First-principles data

Formula & Space group & Method & Result \\
\hline
Au2InZn3 & P-4m2, #115 & optB88-vdW & calculated band gap 0.00 eV \\
RbScGeBr6 & P312, #149 & HSE06+BSE & binding energy of the lowest direct exciton 1.045 eV; energy of the lowest bright exciton 2.832 eV; refractive index at 589 nm with excitons 2.268 \\
AgRuGa & Pmmm, #47 & r2SCAN meta-GGA & lowest optical phonon at the zone centre (negative if imaginary) 51.34 cm⁻¹ \\
Pb3Hg2ZnS6 & P3m1, #156 & DFT (PBEsol) & hole mass (harmonic mean over directions) 0.284 m_e \\